Computed values

(011)-oriented dicobalt arsenide surface (Amm2), Co termination above As / r2SCAN / vacuum work function: 4.62 eV
Ba5Mo2O10 (Cc), (010) surface, ending in half a plane of Ba4O2 over O, from the bulk band edges / r²SCAN+U / IP: 2.28 eV
Cd₀.₂₅Zn₀.₇₅GeAs₂ (I-42d), disordered solid solution / HSE06 / bandgap to the lowest conduction state at the zone-edge wave vector (0.5, 0.5, 0): 1.30 eV
VFeSb (F-43m), (110) surface, ending in VFeSb over VFeSb / r2SCAN / local magnetic moment of the topmost V atoms: 2.25 Bohr magnetons / local magnetic moment of the topmost Fe atoms: 2.52 Bohr magnetons